First-principles data

Task: estimate the DFT (r2SCAN) result for Ca5Ru2Ge in I4/mcm.
Answer: ρ_calc 3.74 g/cm³, decomposition energy ΔE_d (compound minus competing phases) 154 meV per atom, cohesion energy 3.48 eV per atom and DOS at E_F 0.51 per eV per atom